Formula; Space group; Case; Functional; Mean interatomic distance between gallium and its 4 nearest neighbouring atoms [angstrom]
ordered In0.5Ga0.5P; #65; (1,1) superlattice; HSE06; 2.389